First-principles data

We ran r2SCAN ΔSCF on an In atom (with a share of the trapped electrons; neighbours O at 2.06, 2.24, 2.24 and 2.38 Å; nearest metal In at 3.19 Å; 3.72 Å from the defect) at interstitial H (charge -1; as a hydroxyl; nearest metals In at 2.6 Å, In at 2.7 Å, In at 2.7 Å, In at 2.8 Å and In at 2.9 Å) in a-In2O3 (remark: not checked against measurements; a learned potential made the glass; it may ionize in a larger cell; metals trap two of the electrons, and in HSE06 such forms are almost never as stable as charge +1; includes a lasting rearrangement of the glass; without the cell's charged background, about 0.2 eV higher per unit of positive charge) and found that its ΔEB(In 3d) with respect to the pristine-film In average is -0.46 eV.